Simulation summary

formula  symmetry  system  functional  remark  result
beta-gallium sesquioxide  C2/m, no. 12  zinc-on-gallium substitution (ZnGa), charge 0, spin 1/2, on the Ga site with 4 O at a mean 1.84 Å, about Cs symmetry, nucleus: Ga with 6 O at 1.88 to 2.10 Å, 4.35 Å from the atom with the most spin, mean of 2 alike  DD-PBE0 on HSE06 geometries  the sign means little, as η is near 1  quadrupole coupling eQVzz/h of ⁶⁹Ga 16.5 MHz
alpha-gallium mononitride  -  vacancy-aluminum pair (VGa–AlGa), charge -1, spin 1, about C1 symmetry, nucleus: Ga with 4 N at 1.92 to 1.96 Å, 1.92 Å from the atom with the most spin, the highest in isotropic coupling's size of 3 such  DD-PBE0 on HSE06 geometries  -  quadrupole coupling eQVzz/h of ⁶⁹Ga 11.4 MHz; net spin on the atom (in its Voronoi cell) -0.004 electrons